Simulation summary

Within r2SCAN+rVV10, the neutral nickel vacancy (12-fold site) in Ni6In2C (No. 123) (36-atom cell, from the pure elements) is found to have a defect formation energy of 0.70 eV.

Within SevenNet-l3i5 (machine-learned potential), Pb4Cd3S3Se4 (No. 8) is found to have a mean atomic volume of 26.4 A^3/atom.

the TaRu5Si4 (101) surface (No. 123) (5.7 Å film) was studied in DFT-PBEsol, where its vacuum work function equals 4.77 eV.

the Y6In2C (111) surface (No. 225) (11.2 Å film) was studied in DFT (r2SCAN), where its vacuum work function equals 3.64 eV.

Within hybrid DFT (HSE06), the Li2BaSrBi2 (11-20) surface (No. 164) (9.9 Å film) is found to have a calculated band-gap energy of 1.05 eV.

the SrAg2GaSn (010) surface (No. 44) (9.0 Å film) was studied in hybrid DFT (HSE06), where its mean density of states in a window of roughly ±0.2 eV centred on EF equals 0.465 states/eV per atom.

Within DFT (r2SCAN), a neutral gallium self-interstitial in Ti3GaC (No. 221) (40-atom cell) is found to have a largest displacement magnitude among host-lattice atoms of 0.362 Å.

Cd2Sn2Bi3Sb (No. 5) was studied in DFT-PBEsol, where its ΔHf equals 0.09 eV atom⁻¹.

Sr2Ag2In (No. 15) was studied in rev-vdW-DF2, where its mean density of states in a window of roughly ±0.2 eV centred on EF equals 0.625 states/eV per atom.

A zinc substitutional on aluminum (site 3 of 3) in BaSc4Al5 (No. 123) (1 in 20) was studied in SevenNet-0 (machine-learned potential), where its substitutional energy equals 0.14 eV.

A (110)-oriented slab of Al2Se3 (about 7 Å thick, with Te for the outermost Se) was studied in HSEsol, where its calculated smallest direct gap equals 2.567 eV.

the AgCu3In (001) surface (No. 2) (12.1 Å film) was studied in HSEsol (remark: doubtful: it includes the strain energy of another functional's geometry), where its surface energy per unit area equals 1.17 J m-2.